Formula & System & Theory & Remark & Standard potential E° vs. SHE [V] \\
\hline
reduction half-reaction [TiCl(OH)$_{3}$(H$_{2}$O)$_{2}$] + H⁺ + e⁻ ⇌ [TiCl(OH)$_{2}$(H$_{2}$O)$_{3}$] in aqueous solution & - & PBE0-D3(BJ)/SMD//B3LYP-D4 with no outer waters & the same calculation in ωB97M-V/SMD missed its lab check; the method's mean absolute error on like measurements is 0.38 V & -0.28 \\
aqueous-phase redox equilibrium [GeF$_{2}$(OH)$_{3}$]⁻ + 2 e⁻ + 2 H⁺ ⇌ [GeF$_{2}$(OH)]⁻ + 2 H$_{2}$O & - & ωB97M-V/SMD//B3LYP-D4 with 12 explicit outer waters & the method's mean absolute error on like measurements is 0.19 V & -0.21 \\
aqueous half-reaction [TiF$_{4}$(H$_{2}$O)$_{2}$] + e⁻ ⇌ [TiF$_{4}$(H$_{2}$O)$_{2}$]⁻ & - & ωB97M-V/C-PCM//B3LYP-D4 with no outer waters and a literature proton hydration energy & the same calculation in ωB97M-V/SMD missed its lab check & -0.31 \\
the aqueous half-reaction [PtCl2(OH)2(H2O)2] + 2 e⁻ ⇌ [PtCl2(OH)2]²⁻ + 2 H2O & - & ωB97M-V/SMD//B3LYP-D4 with no outer waters and a literature proton hydration energy & this method missed its lab check; the method's mean absolute error on like measurements is 0.49 V & 0.86 \\
aqueous-phase redox equilibrium [Sn(HPO$_{4}$)(OH)$_{3}$(H$_{2}$O)$_{2}$]⁻ + 2 e⁻ + 2 H⁺ ⇌ [Sn(HPO$_{4}$)(OH)(H$_{2}$O)]⁻ + 3 H$_{2}$O & ligand, in any protonation state: phosphate & ωB97M-V/SMD//B3LYP-D4 with 12 explicit outer waters & the method's mean absolute error on like measurements is 0.19 V & 0.05 \\
the aqueous half-reaction [GeCl(OH)4]⁻ + 2 H⁺ + 2 e⁻ ⇌ [GeCl(OH)2]⁻ + 2 H2O & - & PBE0-D3(BJ)/SMD//B3LYP-D4 with no outer waters & the same calculation in ωB97M-V/SMD missed its lab check; the method's mean absolute error on like measurements is 0.38 V & -0.11 \\
aqueous [WO$_{2}$F$_{4}$]²⁻/[WOF$_{4}$(OH)]²⁻ redox pair with addition of one H⁺ & - & ωB97M-V/SMD//B3LYP-D4 with 12 explicit outer waters & the method's mean absolute error on like measurements is 0.19 V & -0.28 \\
aqueous half-reaction [WO2Cl2(OH)2]²⁻ + e⁻ ⇌ [WO3Cl2]³⁻ + H2O & - & r2SCAN-D4/SMD//B3LYP-D4 with no outer waters and a literature proton hydration energy & the same calculation in ωB97M-V/SMD missed its lab check; the method's mean absolute error on like measurements is 0.26 V & -2.69 \\
half-cell reaction [VOCl$_{2}$(OH)(H$_{2}$O)]⁻(aq) + H$_{2}$O + H⁺(aq) + e⁻ ⇌ [VCl$_{2}$(OH)$_{2}$(H$_{2}$O)$_{2}$]⁻(aq) in water & - & PBE0-D3(BJ)/SMD//B3LYP-D4 with no outer waters & the same calculation in ωB97M-V/SMD missed its lab check; the method's mean absolute error on like measurements is 0.38 V & 0.15 \\
reduction half-reaction of [Cu(C$_{5}$H$_{8}$NO$_{2}$)(H$_{2}$O)$_{4}$]⁺ in aqueous solution, [Cu(C$_{5}$H$_{8}$NO$_{2}$)(H$_{2}$O)$_{4}$]⁺ + e⁻ → [Cu(C$_{5}$H$_{8}$NO$_{2}$)(H$_{2}$O)] + 3 H$_{2}$O & ligand, in any protonation state: L-prolinate & ωB97M-V/C-PCM//B3LYP-D4 with no outer waters and a literature proton hydration energy & the same calculation in ωB97M-V/SMD missed its lab check & 0.30 \\
electrode reaction [CeF₃(H₂O)₅]⁺ + e⁻ ⇄ [CeF₃(H₂O)₄] + H₂O (aqueous) & - & ωB97M-V/C-PCM//B3LYP-D4 with no outer waters and a literature proton hydration energy & the same calculation in ωB97M-V/SMD missed its lab check & 1.14 \\
[NiCl(H$_{2}$O)$_{5}$]²⁺(aq) + e⁻ ⇌ [NiCl(H$_{2}$O)$_{5}$]⁺(aq) & - & ωB97M-V/SMD//B3LYP-D4 with 12 explicit outer waters & the method's mean absolute error on like measurements is 0.19 V & 2.71 \\
aqueous [TiF$_{5}$(OH)]²⁻/[TiF$_{5}$(H$_{2}$O)]²⁻ redox pair with addition of one H⁺ & - & PBE0-D3(BJ)/SMD//B3LYP-D4 with 12 explicit outer waters & the method's mean absolute error on like measurements is 0.19 V & -0.26 \\
the aqueous half-reaction [TiCl5(H2O)]⁻ + e⁻ ⇌ [TiCl5(H2O)]²⁻ & - & LC-ωPBE-D3(BJ)/SMD//B3LYP-D4 with no outer waters and a literature proton hydration energy & the same calculation in ωB97M-V/SMD missed its lab check; the method's mean absolute error on like measurements is 0.44 V & 0.42 \\
reduction half-reaction [VOF(OH)(H$_{2}$O)$_{3}$] + H⁺ + e⁻ ⇌ [VF(OH)$_{2}$(H$_{2}$O)$_{3}$] in aqueous solution & - & LC-ωPBE-D3(BJ)/SMD//B3LYP-D4 with no outer waters & the same calculation in ωB97M-V/SMD missed its lab check; the method's mean absolute error on like measurements is 0.44 V & 0.53 \\
[WO$_{2}$Cl$_{2}$(H$_{2}$O)$_{2}$]/[WOCl$_{2}$(OH)$_{2}$(H$_{2}$O)]⁻ half-cell couple (aq) & - & r2SCAN-D4/SMD//B3LYP-D4 with no outer waters and a literature proton hydration energy & the same calculation in ωB97M-V/SMD missed its lab check; the method's mean absolute error on like measurements is 0.26 V & -0.27 \\
aqueous half-reaction [TiF$_{2}$(OH)$_{2}$(H$_{2}$O)$_{2}$] + e⁻ ⇌ [TiF$_{2}$(OH)$_{2}$(H$_{2}$O)$_{2}$]⁻ & - & ωB97M-V/SMD//B3LYP-D4 with 12 explicit outer waters & the method's mean absolute error on like measurements is 0.19 V & -0.47 \\
the aqueous half-reaction [TiF(OH)3(H2O)2] + H⁺ + e⁻ ⇌ [TiF(OH)2(H2O)3] & - & LC-ωPBE-D3(BJ)/SMD//B3LYP-D4 with no outer waters & the same calculation in ωB97M-V/SMD missed its lab check; the method's mean absolute error on like measurements is 0.44 V & -0.20 \\
aqueous half-reaction [Ru(NH3)5(H2O)2]⁴⁺ + e⁻ ⇌ [Ru(NH3)5(H2O)]³⁺ + H2O & - & r2SCAN-D4/SMD//B3LYP-D4 with no outer waters and a literature proton hydration energy & the same calculation in ωB97M-V/SMD missed its lab check; the method's mean absolute error on like measurements is 0.26 V & 2.31 \\
cathodic half-reaction [Co(C$_{3}$H$_{4}$N$_{2}$)(H$_{2}$O)$_{5}$]³⁺ + e⁻ → [Co(C$_{3}$H$_{4}$N$_{2}$)(H$_{2}$O)$_{5}$]²⁺ in aqueous medium & ligand, in any protonation state: imidazole & r2SCAN-D4/SMD//B3LYP-D4 with no outer waters and a literature proton hydration energy & the same calculation in ωB97M-V/SMD missed its lab check; the method's mean absolute error on like measurements is 0.26 V; a species may have a lower form & 1.68 \\
the aqueous half-reaction [TiCl(OH)4(H2O)]⁻ + e⁻ ⇌ [TiCl(OH)4(H2O)]²⁻ & - & PBE0-D3(BJ)/SMD//B3LYP-D4 with 12 explicit outer waters & the method's mean absolute error on like measurements is 0.19 V & -0.80 \\
aqueous half-reaction [Ce(C$_{10}$H$_{12}$N$_{2}$O$_{8}$)(H$_{2}$O)$_{2}$] + e⁻ ⇌ [Ce(C$_{10}$H$_{12}$N$_{2}$O$_{8}$)(H$_{2}$O)$_{2}$]⁻ & ligand, in any protonation state: ethylenediaminetetraacetate & ωB97M-V/C-PCM//B3LYP-D4 with no outer waters and a literature proton hydration energy & the same calculation in ωB97M-V/SMD missed its lab check & 1.21 \\